Computed values

transition-state theory with Eckart tunneling on r2SCAN-D4//ωB97X-D3(BJ) predicts that the gas-phase reaction MoOF4 + SiH3NHSiH3 → Mo(N(SiH3)2)(OH)F4 (second reactant: a molecular model of an imide bridge; surface modeled: silicon nitride) (remark: not checked against measurements) has a common logarithm of the high-pressure limiting rate coefficient in cm³ molecule⁻¹ s⁻¹ at 100 °C of -32.8, a common logarithm of the high-pressure limiting rate coefficient in cm³ molecule⁻¹ s⁻¹ at 200 °C of -29.1, a common logarithm of the high-pressure limiting rate coefficient in cm³ molecule⁻¹ s⁻¹ at 300 °C of -26.7 and a common logarithm of the high-pressure limiting rate coefficient in cm³ molecule⁻¹ s⁻¹ at 400 °C of -25.0.
transition-state theory with Eckart tunneling on PW6B95-D3(BJ)//ωB97X-D3(BJ) predicts that the gas-phase ligand exchange Ni(EtCp)2 + AlH3 → NiH(EtCp) + AlH2(EtCp) (remark: not checked against measurements; in ωB97M-V at 300 °C it's limited by the products' separation, so only an upper bound; overstated, as the saddle lies below the reactants) has a common logarithm of the high-pressure limiting rate coefficient in cm³ molecule⁻¹ s⁻¹ at 100 °C of -17.6, a common logarithm of the high-pressure limiting rate coefficient in cm³ molecule⁻¹ s⁻¹ at 200 °C of -15.2, a common logarithm of the high-pressure limiting rate coefficient in cm³ molecule⁻¹ s⁻¹ at 300 °C of -13.7 and a common logarithm of the high-pressure limiting rate coefficient in cm³ molecule⁻¹ s⁻¹ at 400 °C of -13.2.
transition-state theory with Eckart tunneling on r2SCAN-D4//ωB97X-D3(BJ) predicts that the gas-phase addition of H₂O to MoO₂I₂ to form MoO(OH)₂I₂ (remark: not checked against measurements; may be far slower at low pressure) has a common logarithm of the high-pressure limiting rate coefficient in cm³ molecule⁻¹ s⁻¹ at 100 °C of -21.7, a common logarithm of the high-pressure limiting rate coefficient in cm³ molecule⁻¹ s⁻¹ at 200 °C of -20.1, a common logarithm of the high-pressure limiting rate coefficient in cm³ molecule⁻¹ s⁻¹ at 300 °C of -19.0 and a common logarithm of the high-pressure limiting rate coefficient in cm³ molecule⁻¹ s⁻¹ at 400 °C of -18.2.
transition-state theory with Eckart tunneling on ωB97M-V//ωB97X-D3(BJ) gives the gas-phase addition of SiH₄ to MoO₂Br₂ to form MoH(O)(SiH₃O)Br₂ (remark: not checked against measurements; may be far slower at low pressure) a common logarithm of the high-pressure limiting rate coefficient in cm³ molecule⁻¹ s⁻¹ at 100 °C of -26.0, a common logarithm of the high-pressure limiting rate coefficient in cm³ molecule⁻¹ s⁻¹ at 200 °C of -23.3, a common logarithm of the high-pressure limiting rate coefficient in cm³ molecule⁻¹ s⁻¹ at 300 °C of -21.5 and a common logarithm of the high-pressure limiting rate coefficient in cm³ molecule⁻¹ s⁻¹ at 400 °C of -20.2.
transition-state theory with Eckart tunneling on PBE0-D3(BJ)//ωB97X-D3(BJ) predicts that the gas-phase reaction HCl + cyclo[OSiH2OSiH2OSiH2] → HOSiH2OSiH2OSiH2Cl (second reactant: a molecular model of a siloxane ring of three Si; surface modeled: silica) (remark: not checked against measurements; part of the path wasn't followed, so the barrier may be higher) has a common logarithm of the high-pressure limiting rate coefficient in cm³ molecule⁻¹ s⁻¹ at 100 °C of -23.2, a common logarithm of the high-pressure limiting rate coefficient in cm³ molecule⁻¹ s⁻¹ at 200 °C of -20.9, a common logarithm of the high-pressure limiting rate coefficient in cm³ molecule⁻¹ s⁻¹ at 300 °C of -19.4 and a common logarithm of the high-pressure limiting rate coefficient in cm³ molecule⁻¹ s⁻¹ at 400 °C of -18.3.
transition-state theory with Eckart tunneling on ωB97M-V//ωB97X-D3(BJ) predicts that the gas-phase reaction H2O + Si(CH3)(OSiH3)3 → CH4 + Si(OH)(OSiH3)3 (second reactant: a molecular model of a methyl; surface modeled: a low-k organosilicate) (remark: not checked against measurements) has a common logarithm of the high-pressure limiting rate coefficient in cm³ molecule⁻¹ s⁻¹ at 100 °C of -38.6, a common logarithm of the high-pressure limiting rate coefficient in cm³ molecule⁻¹ s⁻¹ at 200 °C of -33.5, a common logarithm of the high-pressure limiting rate coefficient in cm³ molecule⁻¹ s⁻¹ at 300 °C of -30.1 and a common logarithm of the high-pressure limiting rate coefficient in cm³ molecule⁻¹ s⁻¹ at 400 °C of -27.7.
transition-state theory with Eckart tunneling on r2SCAN-D4//ωB97X-D3(BJ) gives the gas-phase abstraction MoOCl3 + CH3 → MoOCl2 + CH3Cl (remark: not checked against measurements) a common logarithm of the high-pressure limiting rate coefficient in cm³ molecule⁻¹ s⁻¹ at 100 °C of -15.4, a common logarithm of the high-pressure limiting rate coefficient in cm³ molecule⁻¹ s⁻¹ at 200 °C of -14.9, a common logarithm of the high-pressure limiting rate coefficient in cm³ molecule⁻¹ s⁻¹ at 300 °C of -14.6 and a common logarithm of the high-pressure limiting rate coefficient in cm³ molecule⁻¹ s⁻¹ at 400 °C of -14.3.
transition-state theory with Eckart tunneling on ωB97M-V//ωB97X-D3(BJ) gives the gas-phase reaction Hf(MeCp)2(CH3)2 + HOSiH2OSiH2OH → Hf(OSiH2OSiH2OH)(MeCp)(CH3)2 + MeCpH (path: direct proton transfer from the second OH; second reactant: a molecular model of a pair of neighbouring silanols; surface modeled: silica; MeCpH: 1-methylcyclopentadiene) (remark: not checked against measurements; part of the path wasn't followed, so the barrier may be higher) a common logarithm of the high-pressure limiting rate coefficient in cm³ molecule⁻¹ s⁻¹ at 100 °C of -28.0, a common logarithm of the high-pressure limiting rate coefficient in cm³ molecule⁻¹ s⁻¹ at 200 °C of -25.8, a common logarithm of the high-pressure limiting rate coefficient in cm³ molecule⁻¹ s⁻¹ at 300 °C of -24.3 and a common logarithm of the high-pressure limiting rate coefficient in cm³ molecule⁻¹ s⁻¹ at 400 °C of -23.3.
transition-state theory with Eckart tunneling on PBE0-D3(BJ)//ωB97X-D3(BJ) predicts that the gas-phase abstraction AlF3 + H → AlF2 + HF has a common logarithm of the high-pressure limiting rate coefficient in cm³ molecule⁻¹ s⁻¹ at 100 °C of -19.3, a common logarithm of the high-pressure limiting rate coefficient in cm³ molecule⁻¹ s⁻¹ at 200 °C of -17.3, a common logarithm of the high-pressure limiting rate coefficient in cm³ molecule⁻¹ s⁻¹ at 300 °C of -16.1 and a common logarithm of the high-pressure limiting rate coefficient in cm³ molecule⁻¹ s⁻¹ at 400 °C of -15.2.
transition-state theory with Eckart tunneling on PW6B95-D3(BJ)//ωB97X-D3(BJ) predicts that the gas-phase ligand exchange SiHCl3 + Al(CH3)3 → SiHCl2CH3 + Al(CH3)2Cl (remark: not checked against measurements) has a common logarithm of the high-pressure limiting rate coefficient in cm³ molecule⁻¹ s⁻¹ at 100 °C of -23.4, a common logarithm of the high-pressure limiting rate coefficient in cm³ molecule⁻¹ s⁻¹ at 200 °C of -21.7, a common logarithm of the high-pressure limiting rate coefficient in cm³ molecule⁻¹ s⁻¹ at 300 °C of -20.5 and a common logarithm of the high-pressure limiting rate coefficient in cm³ molecule⁻¹ s⁻¹ at 400 °C of -19.6.
transition-state theory with Eckart tunneling on PBE0-D3(BJ)//ωB97X-D3(BJ) gives the gas-phase protolysis TaCl5 + N2H4 → Ta(NH2NH)Cl4 + HCl (remark: the same calculation in ωB97M-V missed its lab check on rates; overstated, as the saddle lies below the reactants) a common logarithm of the high-pressure limiting rate coefficient in cm³ molecule⁻¹ s⁻¹ at 100 °C of -14.0, a common logarithm of the high-pressure limiting rate coefficient in cm³ molecule⁻¹ s⁻¹ at 200 °C of -14.3, a common logarithm of the high-pressure limiting rate coefficient in cm³ molecule⁻¹ s⁻¹ at 300 °C of -14.4 and a common logarithm of the high-pressure limiting rate coefficient in cm³ molecule⁻¹ s⁻¹ at 400 °C of -14.5.
transition-state theory with Eckart tunneling on r2SCAN-D4//ωB97X-D3(BJ) predicts that the abstraction reaction Si(OCH₃)₄ + H → Si(OCH₂)(OCH₃)₃ + H₂ in the gas phase has a common logarithm of the high-pressure limiting rate coefficient in cm³ molecule⁻¹ s⁻¹ at 100 °C of -10.7, a common logarithm of the high-pressure limiting rate coefficient in cm³ molecule⁻¹ s⁻¹ at 200 °C of -10.6, a common logarithm of the high-pressure limiting rate coefficient in cm³ molecule⁻¹ s⁻¹ at 300 °C of -10.5 and a common logarithm of the high-pressure limiting rate coefficient in cm³ molecule⁻¹ s⁻¹ at 400 °C of -10.4.
transition-state theory with Eckart tunneling on CCSD(T)//ωB97X-D3(BJ) predicts that the gas-phase conversion of SiH₂I₂ to SiH₂IOCH₃ via protonolysis by CH₃OH with release of HI (remark: the same calculation in ωB97M-V missed its lab check on rates; a lower saddle may exist; its basis overbinds saddles with such heavy atoms, so the barrier is probably too low) has a common logarithm of the high-pressure limiting rate coefficient in cm³ molecule⁻¹ s⁻¹ at 100 °C of -21.8, a common logarithm of the high-pressure limiting rate coefficient in cm³ molecule⁻¹ s⁻¹ at 200 °C of -20.2, a common logarithm of the high-pressure limiting rate coefficient in cm³ molecule⁻¹ s⁻¹ at 300 °C of -19.2 and a common logarithm of the high-pressure limiting rate coefficient in cm³ molecule⁻¹ s⁻¹ at 400 °C of -18.5.
transition-state theory with Eckart tunneling on CCSD(T)//ωB97X-D3(BJ) gives the oxidative addition RhH(CO)₃(g) + H₂O(g) → RhH₂(OH)(CO)₃(g) (remark: the same calculation in ωB97M-V missed its lab check on rates; may be far slower at low pressure; its basis overbinds saddles with such heavy atoms, so the barrier is probably too low) a common logarithm of the high-pressure limiting rate coefficient in cm³ molecule⁻¹ s⁻¹ at 100 °C of -34.6, a common logarithm of the high-pressure limiting rate coefficient in cm³ molecule⁻¹ s⁻¹ at 200 °C of -30.1, a common logarithm of the high-pressure limiting rate coefficient in cm³ molecule⁻¹ s⁻¹ at 300 °C of -27.1 and a common logarithm of the high-pressure limiting rate coefficient in cm³ molecule⁻¹ s⁻¹ at 400 °C of -25.0.
transition-state theory with Eckart tunneling on ωB97M-V//ωB97X-D3(BJ) predicts that the gas-phase reaction Si(CH3)3(NHSi(CH3)3) + Si(OH)(OSiH3)3 → Si(CH3)3(OSi(OSiH3)3) + Si(CH3)3(NH2) (second reactant: a molecular model of a lone silanol; surface modeled: silica) (remark: not checked against measurements) has a common logarithm of the high-pressure limiting rate coefficient in cm³ molecule⁻¹ s⁻¹ at 100 °C of -26.1, a common logarithm of the high-pressure limiting rate coefficient in cm³ molecule⁻¹ s⁻¹ at 200 °C of -24.6, a common logarithm of the high-pressure limiting rate coefficient in cm³ molecule⁻¹ s⁻¹ at 300 °C of -23.6 and a common logarithm of the high-pressure limiting rate coefficient in cm³ molecule⁻¹ s⁻¹ at 400 °C of -22.8.
transition-state theory with Eckart tunneling on PBE0-D3(BJ)//ωB97X-D3(BJ) predicts that the silyl-transfer reaction TaBr₅ + SiH₄ → Ta(SiH₃)Br₄ + HBr in the gas phase (remark: not checked against measurements) has a common logarithm of the high-pressure limiting rate coefficient in cm³ molecule⁻¹ s⁻¹ at 100 °C of -29.3, a common logarithm of the high-pressure limiting rate coefficient in cm³ molecule⁻¹ s⁻¹ at 200 °C of -25.7, a common logarithm of the high-pressure limiting rate coefficient in cm³ molecule⁻¹ s⁻¹ at 300 °C of -23.4 and a common logarithm of the high-pressure limiting rate coefficient in cm³ molecule⁻¹ s⁻¹ at 400 °C of -21.7.
transition-state theory with Eckart tunneling on CCSD(T)//ωB97X-D3(BJ) gives the gas-phase conversion of MoOCl₄ to MoO(NH₂NH)Cl₃ via protonolysis by N₂H₄ with release of HCl (remark: the same calculation in ωB97M-V missed its lab check on rates; overstated, as the saddle lies below the reactants; its basis overbinds saddles with such heavy atoms, so the barrier is probably too low) a common logarithm of the high-pressure limiting rate coefficient in cm³ molecule⁻¹ s⁻¹ at 100 °C of -9.8, a common logarithm of the high-pressure limiting rate coefficient in cm³ molecule⁻¹ s⁻¹ at 200 °C of -10.8, a common logarithm of the high-pressure limiting rate coefficient in cm³ molecule⁻¹ s⁻¹ at 300 °C of -11.4 and a common logarithm of the high-pressure limiting rate coefficient in cm³ molecule⁻¹ s⁻¹ at 400 °C of -11.8.
transition-state theory with Eckart tunneling on PBE0-D3(BJ)//ωB97X-D3(BJ) predicts that gas-phase ligand exchange between WF₆ and SiCl₄ to form WClF₅ and SiCl₃F (remark: not checked against measurements) has a common logarithm of the high-pressure limiting rate coefficient in cm³ molecule⁻¹ s⁻¹ at 100 °C of -34.3, a common logarithm of the high-pressure limiting rate coefficient in cm³ molecule⁻¹ s⁻¹ at 200 °C of -30.1, a common logarithm of the high-pressure limiting rate coefficient in cm³ molecule⁻¹ s⁻¹ at 300 °C of -27.4 and a common logarithm of the high-pressure limiting rate coefficient in cm³ molecule⁻¹ s⁻¹ at 400 °C of -25.4.
transition-state theory with Eckart tunneling on PBE0-D3(BJ)//ωB97X-D3(BJ) gives the gas-phase conversion of SiH(CH₃)₃ to Si(CH₃)₃(OCH₃) via protonolysis by CH₃OH with release of H₂ (remark: the same calculation in ωB97M-V missed its lab check on rates) a common logarithm of the high-pressure limiting rate coefficient in cm³ molecule⁻¹ s⁻¹ at 100 °C of -33.0, a common logarithm of the high-pressure limiting rate coefficient in cm³ molecule⁻¹ s⁻¹ at 200 °C of -29.1, a common logarithm of the high-pressure limiting rate coefficient in cm³ molecule⁻¹ s⁻¹ at 300 °C of -26.4 and a common logarithm of the high-pressure limiting rate coefficient in cm³ molecule⁻¹ s⁻¹ at 400 °C of -24.5.
transition-state theory with Eckart tunneling on ωB97M-V//ωB97X-D3(BJ) gives gas-phase ligand exchange between PtF₆ and AlCl₃ to form PtClF₅ and AlCl₂F (remark: not checked against measurements; in ωB97M-V at 300 °C it's limited by collisions, so only an upper bound; overstated, as the saddle lies below the reactants; the pair may be trapped as a complex; strong spin-orbit coupling is left out) a common logarithm of the high-pressure limiting rate coefficient in cm³ molecule⁻¹ s⁻¹ at 100 °C of -9.6, a common logarithm of the high-pressure limiting rate coefficient in cm³ molecule⁻¹ s⁻¹ at 200 °C of -9.6, a common logarithm of the high-pressure limiting rate coefficient in cm³ molecule⁻¹ s⁻¹ at 300 °C of -9.5 and a common logarithm of the high-pressure limiting rate coefficient in cm³ molecule⁻¹ s⁻¹ at 400 °C of -9.5.
transition-state theory with Eckart tunneling on ωB97M-V//ωB97X-D3(BJ) gives the gas-phase abstraction Ru(PhEt)(chd) + OH → Ru(cyclo[CH2CHCHCHCHCH])(PhEt) + H2O (PhEt: ethylbenzene, chd: 1,3-cyclohexadiene) (remark: not checked against measurements; in ωB97M-V at 300 °C it's limited by collisions, so only an upper bound; part of the path wasn't followed, so the barrier may be higher; overstated, as the saddle lies below the reactants) a common logarithm of the high-pressure limiting rate coefficient in cm³ molecule⁻¹ s⁻¹ at 100 °C of -9.3, a common logarithm of the high-pressure limiting rate coefficient in cm³ molecule⁻¹ s⁻¹ at 200 °C of -9.2, a common logarithm of the high-pressure limiting rate coefficient in cm³ molecule⁻¹ s⁻¹ at 300 °C of -9.3 and a common logarithm of the high-pressure limiting rate coefficient in cm³ molecule⁻¹ s⁻¹ at 400 °C of -9.5.
transition-state theory with Eckart tunneling on r2SCAN-D4//ωB97X-D3(BJ) predicts that gas-phase ligand exchange between Ni(acac)2 and AlH₃ to give NiH(acac) and AlH₂(acac) (acac: acetylacetonate) (remark: not checked against measurements; in ωB97M-V at 300 °C it's limited by collisions, so only an upper bound; a ground state's spin is unsure; overstated, as the saddle lies below the reactants) has a common logarithm of the high-pressure limiting rate coefficient in cm³ molecule⁻¹ s⁻¹ at 100 °C of -9.4, a common logarithm of the high-pressure limiting rate coefficient in cm³ molecule⁻¹ s⁻¹ at 200 °C of -9.3, a common logarithm of the high-pressure limiting rate coefficient in cm³ molecule⁻¹ s⁻¹ at 300 °C of -9.3 and a common logarithm of the high-pressure limiting rate coefficient in cm³ molecule⁻¹ s⁻¹ at 400 °C of -9.2.
transition-state theory with Eckart tunneling on ωB97M-V//ωB97X-D3(BJ) predicts that the gas-phase oxygen transfer Ru(dmbd)(CO)2 + N2O → RuO(dmbd)(CO)2 + N2 (dmbd: 2,3-dimethylbutadiene) (remark: this method missed its lab check on rates; spin-contaminated; part of the path wasn't followed, so the barrier may be higher) has a common logarithm of the high-pressure limiting rate coefficient in cm³ molecule⁻¹ s⁻¹ at 100 °C of -27.0, a common logarithm of the high-pressure limiting rate coefficient in cm³ molecule⁻¹ s⁻¹ at 200 °C of -24.2, a common logarithm of the high-pressure limiting rate coefficient in cm³ molecule⁻¹ s⁻¹ at 300 °C of -22.4 and a common logarithm of the high-pressure limiting rate coefficient in cm³ molecule⁻¹ s⁻¹ at 400 °C of -21.0.
transition-state theory with Eckart tunneling on PW6B95-D3(BJ)//ωB97X-D3(BJ) gives gas-phase ligand exchange between GeH₄ and SiH₃N(CH₃)₂ to form GeH₃N(CH₃)₂ and SiH₄ (remark: not checked against measurements) a common logarithm of the high-pressure limiting rate coefficient in cm³ molecule⁻¹ s⁻¹ at 100 °C of -33.8, a common logarithm of the high-pressure limiting rate coefficient in cm³ molecule⁻¹ s⁻¹ at 200 °C of -29.6, a common logarithm of the high-pressure limiting rate coefficient in cm³ molecule⁻¹ s⁻¹ at 300 °C of -26.8 and a common logarithm of the high-pressure limiting rate coefficient in cm³ molecule⁻¹ s⁻¹ at 400 °C of -24.8.
transition-state theory with Eckart tunneling on CCSD(T)//ωB97X-D3(BJ) predicts that the gas-phase protolysis Ga(C2H5)3 + HCl → Ga(C2H5)2Cl + C2H6 (remark: the same calculation in ωB97M-V missed its lab check on rates; its basis overbinds saddles with such heavy atoms, so the barrier is probably too low) has a common logarithm of the high-pressure limiting rate coefficient in cm³ molecule⁻¹ s⁻¹ at 100 °C of -15.5, a common logarithm of the high-pressure limiting rate coefficient in cm³ molecule⁻¹ s⁻¹ at 200 °C of -15.0, a common logarithm of the high-pressure limiting rate coefficient in cm³ molecule⁻¹ s⁻¹ at 300 °C of -14.6 and a common logarithm of the high-pressure limiting rate coefficient in cm³ molecule⁻¹ s⁻¹ at 400 °C of -14.4.
transition-state theory with Eckart tunneling on PBE0-D3(BJ)//ωB97X-D3(BJ) predicts that the gas-phase ligand exchange MoH2Cp2 + Al(CH3)3 → MoH(CH3)Cp2 + AlH(CH3)2 (remark: not checked against measurements) has a common logarithm of the high-pressure limiting rate coefficient in cm³ molecule⁻¹ s⁻¹ at 100 °C of -35.3, a common logarithm of the high-pressure limiting rate coefficient in cm³ molecule⁻¹ s⁻¹ at 200 °C of -31.1, a common logarithm of the high-pressure limiting rate coefficient in cm³ molecule⁻¹ s⁻¹ at 300 °C of -28.4 and a common logarithm of the high-pressure limiting rate coefficient in cm³ molecule⁻¹ s⁻¹ at 400 °C of -26.4.
transition-state theory with Eckart tunneling on PBE0-D3(BJ)//ωB97X-D3(BJ) gives the gas-phase insertion SiCl4 + SiF2 → SiCl3SiClF2 (remark: the same calculation in ωB97M-V missed its lab check on rates; may be far slower at low pressure) a common logarithm of the high-pressure limiting rate coefficient in cm³ molecule⁻¹ s⁻¹ at 100 °C of -21.7, a common logarithm of the high-pressure limiting rate coefficient in cm³ molecule⁻¹ s⁻¹ at 200 °C of -20.1, a common logarithm of the high-pressure limiting rate coefficient in cm³ molecule⁻¹ s⁻¹ at 300 °C of -19.1 and a common logarithm of the high-pressure limiting rate coefficient in cm³ molecule⁻¹ s⁻¹ at 400 °C of -18.3.
transition-state theory with Eckart tunneling on ωB97M-V//ωB97X-D3(BJ) gives the gas-phase reaction Hf(CH3O)(MeCp)2(CH3) + cyclo[NHSiH2NHSiH2] → Hf(cyclo[NSiH2NHSiH2])(CH3O)(MeCp)(CH3) + MeCpH (second reactant: a molecular model of a silazane ring of two Si; surface modeled: silicon nitride; MeCpH: 1-methylcyclopentadiene) (remark: not checked against measurements; a structure keeps a stray imaginary mode) a common logarithm of the high-pressure limiting rate coefficient in cm³ molecule⁻¹ s⁻¹ at 100 °C of -30.8, a common logarithm of the high-pressure limiting rate coefficient in cm³ molecule⁻¹ s⁻¹ at 200 °C of -27.7, a common logarithm of the high-pressure limiting rate coefficient in cm³ molecule⁻¹ s⁻¹ at 300 °C of -25.6 and a common logarithm of the high-pressure limiting rate coefficient in cm³ molecule⁻¹ s⁻¹ at 400 °C of -24.1.
transition-state theory with Eckart tunneling on PBE0-D3(BJ)//ωB97X-D3(BJ) predicts that gas-phase ligand exchange between MoOF₄ and SiH(CH₃)₃ to form MoH(O)F₃ and SiF(CH₃)₃ (remark: not checked against measurements; part of the path wasn't followed, so the barrier may be higher) has a common logarithm of the high-pressure limiting rate coefficient in cm³ molecule⁻¹ s⁻¹ at 100 °C of -23.3, a common logarithm of the high-pressure limiting rate coefficient in cm³ molecule⁻¹ s⁻¹ at 200 °C of -21.6, a common logarithm of the high-pressure limiting rate coefficient in cm³ molecule⁻¹ s⁻¹ at 300 °C of -20.4 and a common logarithm of the high-pressure limiting rate coefficient in cm³ molecule⁻¹ s⁻¹ at 400 °C of -19.5.
transition-state theory with Eckart tunneling on ωB97M-V//ωB97X-D3(BJ) predicts that the gas-phase silylation SiHCl3 + SiHCl3 → SiHCl2SiCl3 + HCl (remark: not checked against measurements) has a common logarithm of the high-pressure limiting rate coefficient in cm³ molecule⁻¹ s⁻¹ at 100 °C of -53.7, a common logarithm of the high-pressure limiting rate coefficient in cm³ molecule⁻¹ s⁻¹ at 200 °C of -45.5, a common logarithm of the high-pressure limiting rate coefficient in cm³ molecule⁻¹ s⁻¹ at 300 °C of -40.0 and a common logarithm of the high-pressure limiting rate coefficient in cm³ molecule⁻¹ s⁻¹ at 400 °C of -36.2.
transition-state theory with Eckart tunneling on ωB97M-V//ωB97X-D3(BJ) gives the gas-phase abstraction NbBr5 + H → NbBr4 + HBr (remark: not checked against measurements) a common logarithm of the high-pressure limiting rate coefficient in cm³ molecule⁻¹ s⁻¹ at 100 °C of -11.4, a common logarithm of the high-pressure limiting rate coefficient in cm³ molecule⁻¹ s⁻¹ at 200 °C of -11.0, a common logarithm of the high-pressure limiting rate coefficient in cm³ molecule⁻¹ s⁻¹ at 300 °C of -10.8 and a common logarithm of the high-pressure limiting rate coefficient in cm³ molecule⁻¹ s⁻¹ at 400 °C of -10.6.
transition-state theory with Eckart tunneling on ωB97M-V//ωB97X-D3(BJ) gives the gas-phase reaction HfI4 + Si(OH)2(OSiH3)2 → Hf(OSi(OH)(OSiH3)2)I3 + HI (second reactant: a molecular model of a geminal silanol; surface modeled: silica) (remark: not checked against measurements; another of the model's groups binds in the highest saddle, which may lie too low; overstated, as the saddle lies below the reactants) a common logarithm of the high-pressure limiting rate coefficient in cm³ molecule⁻¹ s⁻¹ at 100 °C of -14.4, a common logarithm of the high-pressure limiting rate coefficient in cm³ molecule⁻¹ s⁻¹ at 200 °C of -15.0, a common logarithm of the high-pressure limiting rate coefficient in cm³ molecule⁻¹ s⁻¹ at 300 °C of -15.3 and a common logarithm of the high-pressure limiting rate coefficient in cm³ molecule⁻¹ s⁻¹ at 400 °C of -15.5.